First-principles data

crystal, space group, case, method, remark, result
LiNbO3-type LiTaO3, -, Cu_Li, DD-RSH-CAM, less sure for a partly filled d or f shell; the carriers may be the host's own; a charge may not be stable; this method missed its lab check, trap level E_t − E_v (+4/+3) 0.77 eV; trap depth E_c − E_t (+4/+3) 5.85 eV; trap level E_t − E_v (+3/+2) 1.09 eV; trap depth E_c − E_t (+3/+2) 5.53 eV
monoclinic indium gallium zinc oxide InGaZnO4, P2/m, "Co_Ga, ordered-cation model, N↑ − N↓ equivalent to 4 μB at q = 0 and 3 μB at q = -1", HISS, this method missed its lab check, trap level E_t − E_v (0/−1) 2.28 eV; trap depth E_c − E_t (0/−1) 1.77 eV